DFT results

B32 LiGa, in the unit cell of LiAl
functional: DFT-PBEsol
mean Fermi velocity: 6.383 10⁵ m/s
Drude plasma energy (mean over directions): 3.425 eV
resistivity times mean free path, ρλ (mean over directions): 33.08 10⁻¹⁶ Ω m²